[PBE0-D3(BJ)//ωB97X-D3(BJ)] gas-phase electron-impact dissociative ionization CHF2CF2CHF2 + e⁻ → F⁺ + CHF2CF2CHF + 2e⁻, parent molecule: 1,1,2,2,3,3-hexafluoropropane: thermochemical onset at 0 K = 22.27 eV
[r²SCAN] amorphous In-Ga-Zn-O (In:Ga:Zn = 1:1:2), O atom (bonded to 4 Zn at 1.93 to 2.04 Å), pristine, quenched model 5 (remark: such values missed their lab check; a learned potential made the glass): ¹⁷O quadrupole coupling constant (C_Q) = 1.59 MHz, electric field gradient asymmetry parameter = 0.58
[ωB97X-D3(BJ)] gaseous ZrCl2(OH)⁻, singlet, anion of: dichloro(hydroxo)zirconium: centre-to-ligand Zr–Cl distance = 2.411 Å, distance between Zr and O = 1.968 Å, bond angle ∠(Cl–Zr–Cl) = 127 degrees, Cl-Zr-O bond angle (min.) = 116 degrees, widest angle at zirconium between Zr–Cl and Zr–O bonds = 117 degrees
[rev-vdW-DF2] an adlayer of atomic C on Ru(10-11), 0.93 nm² cell (remark: the surface itself rearranges): average formation energy per adsorbate with respect to CH4 and H2 gases, 11.9 adsorbates/nm² = 1.61 eV, average formation energy per adsorbate with respect to CH4 and H2 gases, 13.0 adsorbates/nm² = 1.65 eV, average formation energy per adsorbate with respect to CH4 and H2 gases, 15.1 adsorbates/nm² = 1.76 eV
[GGA-PBEsol] 4H-SiC, Zn substituting for C, 4H, hexagonal C site, charge state -1, 1 unpaired electron (remark: rough, as its electronic state depends on the k-points; sensitive to a small gap between the defect's levels): minimum principal value of the onsite force-constant tensor Φii of the zinc atom = 16.3 eV/Å², on-site force constant of Zn along the intermediate principal axis = 21.0 eV/Å², on-site force constant of Zn along the stiffest direction = 21.2 eV/Å²
[PBE0-D3(BJ)//ωB97X-D3(BJ)] the gas-phase ion-pair formation e⁻ + AuCl(PMe3) → AuCl⁻ + PMe3⁺ + e⁻ (remark: not checked against measurements): thermochemical onset at 0 K = 8.64 eV
[CCSD(T)//ωB97X-D3(BJ)] S⁺ production in the gas phase through e⁻ + SF → S⁺ + F + 2e⁻ (remark: not checked against measurements): thermochemical onset at 0 K = 13.79 eV
[r2SCAN+rVV10 on rev-vdW-DF2 geometries] clean tungsten (110) surface, ordered monolayer of the thiol C11H24S (R-SH → RS* + ½ H2, R = undecyl), 4.72 molecules/nm², 1 per cell (remark: this kind of calculation missed its lab check; such changes were mostly too negative): overlayer-induced change in work function ΔW = -2.17 eV
[r2SCAN+rVV10] OH/NH-terminated β-Si3N4(0001) (6.0/6.0 per nm²) after swapping 4.0 OH per nm² for F, A = 1.50 nm² per surface cell (remark: the starting surface has a lower form): avg. Bader partial charge prior to modification, surface Si binding 1 added F = 3.25 e, post-modification mean Bader charge of surface Si bound to 1 added F = 3.27 e, starting mean length of the surviving Si–N back bonds at surface Si to which 1 added F will be bonded = 1.724 Å, post-modification average Si–N back-bond distance (unbroken bonds) at surface Si sites with 1 added F = 1.711 Å
[r²SCAN] As dangling bond (backed by one As, one Ga and one In) with S in place of the As near the interface of Al2O3 on As-terminated In0.5Ga0.5As(001), interface 1 (Al2O3 on the upper As-terminated In0.5Ga0.5As(001) face), 0.9 Å into the In0.5Ga0.5As (remark: one site in one model; shallow levels aren't counted): charge state with the lowest formation energy at every Fermi level in the In0.5Ga0.5As gap = 0.00 e
[BEEF-vdW on rev-vdW-DF2 geometries] clean α-Al2O3(0001) surface, ordered monolayer of the amine C8H19N (R-NH2 → RNH2*, R = octyl), 3.41 molecules/nm², 2 per cell (remark: this kind of calculation missed its lab check; such changes were mostly too negative): work function change upon coating (vacuum level shift, no band bending) = -2.43 eV
[PBE0-D3(BJ)//ωB97X-D3(BJ)] the gas-phase dissociative ionization e⁻ + Ir(CO)2 → Ir(CO)⁺ + CO + 2 e⁻ (remark: not checked against measurements): thermochemical onset at 0 K = 10.75 eV
[PBEsol ΔSCF on r2SCAN+rVV10 geometries] bare GaN(10-10), Si atom (in C3H9Si; bonded to 3 C, and to N of the surface) of the adsorbed product of the step SiMe3(NMe2) → SiMe3* + NMe2*, coverage 1.01 per nm² (remark: not checked against measurements; the product may have lower forms): Si 2p3/2 core-level shift relative to Si bonded to N and 3 C in gas-phase SiMe3(NMe2) = -0.40 eV
[r2SCAN+rVV10] 10-cation-layer rutile (P42/mnm) TiO2(001) slab in vacuum, double-sided adsorption, 2 NH3 per side per (2×2) cell of 84 Å² (remark: not checked against measurements): average nearest-neighbour bond length in cation plane 1 counted inwards from the surface (mean of upper and lower faces) = 1.846 Å, average nearest-neighbour bond length in cation plane 2 counted inwards from the surface (mean of upper and lower faces) = 1.902 Å, average nearest-neighbour bond length in cation plane 3 counted inwards from the surface (mean of upper and lower faces) = 1.935 Å, average nearest-neighbour bond length in cation plane 4 counted inwards from the surface (mean of upper and lower faces) = 1.938 Å, average nearest-neighbour bond length in cation plane 5 counted inwards from the surface (mean of upper and lower faces) = 1.942 Å
[PW6B95-D3(BJ)//ωB97X-D3(BJ)] gas-phase oxidative addition Ir(EtCp) + H2O → IrH(EtCp)(OH) (remark: the same calculation in ωB97M-V missed its lab check on activation energies; strong spin-orbit coupling is left out): Δ‡H at 298 K (singlet PES, referenced to separated reactants) = -60.7 kJ mol⁻¹
[r2SCAN+rVV10] tetragonal ZrO2 (P42/nmc), epitaxially strained to the (101) plane of the polar phase at +3% biaxial strain, in its own lowest-energy orientation (remark: the tetragonal cell is distorted, and is tetragonal only on average): mean net Bader charge of Zr = 2.69 e, mean net Bader charge of O = -1.35 e
[HSE] sinoite (Si2N2O), O-on-N antisite complexed with a N vacancy defect, charge +1, spin 1/2, about C1 symmetry, nucleus: Si with 1 O at 1.62 Å and 2 N at 1.71 to 1.73 Å, 3.31 Å from the atom with the most spin (remark: this charge is never the stable one): net spin within the atom's Voronoi cell = 0.159 electrons, s-projected spin magnetization within the atom's PAW sphere = 0.026 electrons, integrated p spin density inside the atomic PAW sphere = 0.051 electrons, d-orbital spin population in the atom's PAW sphere = 0.010 electrons
[r²SCAN] BN [F-43m, No. 216], APB on (110), translated parallel to the fault from the ideal position, 2×10²⁰ valence-band holes per cm³ (remark: not checked against measurements): fault energy per unit area = 6060 mJ/m²
[HSE] MgO [Fm-3m], Li on Mg's site, in its lowest form at each charge (remark: the supercell may bias an open shell's anisotropy; not checked against measurements): min. slope of formation energy vs. (001) biaxial tensile strain across orientational variants of the defect, charge 0 = -9 meV/%, (dE_f/dε_∥)_max over orientations, (001) biaxial strain, tension positive, q = 0 = 3 meV/%, rate of change of the formation energy with uniaxial-stress tensile strain along [110], q = 0, lowest value over orientations = -4 meV/%, maximum ∂E_form/∂ε over orientations, uniaxial tension along [110] with lateral relaxation, charge state 0 = 1 meV/%
[ωB97M-V//r2SCAN+rVV10] In2O3(111) (bixbyite, Ia-3, fluorinated surface, 3.4 F/nm²), reaction In* + 3 F* + 3 CH4(g) → In vacancy + In(CH3)3(g) + 3 HF(g) at a top In atom (originally bonded to 3 O and 3 F), A = 1.78 nm² per surface cell (remark: r2SCAN+rVV10 missed its lab check on which materials etch): overall reaction energy per removed atom = 9.13 eV
[r²SCAN] ZrSi2 [Cmcm, No. 63], H interstitial, alternative low-energy configuration, H coordinated to 1 Si and 2 Zr, 1.47 Å from the closest Si site of the defect-free lattice: energy quantum of the softest of the three localised hydrogen vibrations with the host held fixed = 63 meV, H LVM energy (middle of 3 modes, fixed host) = 165 meV, highest H vibrational frequency ħω in the rigid-lattice approximation = 167 meV
[PBE0-D3(BJ)//ωB97X-D3(BJ)] the gas-phase dissociative electron attachment e⁻ + ZnMe(nPr) → Zn(nPr) + CH3⁻ (remark: not checked against measurements): thermochemical onset at 0 K = 3.04 eV
[a collision-limit estimate on PBE0-D3(BJ) with Lindemann falloff] gas-phase reaction Ni(dmap)2 → Ni(CH3NCH2CH(CH3)O)(dmap) + CH3, dmap: 1-dimethylamino-2-propoxide (remark: not checked against measurements; a ground state's spin is unsure): log10 of the upper-bound first-order rate constant (s⁻¹) at 300 °C under 100 Pa of N2 = -5.9
[HSE06 ΔSCF] amorphous ZrO2 film on amorphous Al2O3, Zr atom (bonded to 5 O at 2.04 to 2.48 Å; 2.5 Å from the defect's centre; 2.0 Å into the amorphous ZrO2 from the interface) at an O vacancy (charge 0; 3.1 Å into the amorphous ZrO2 from the interface) in a stack (remark: atoms' shifts narrowly missed their lab check; one small model of the interface; includes a wider rearrangement of the stack): zirconium 3d binding energy minus its average over the interior of the amorphous ZrO2 lacking the defect = -1.80 eV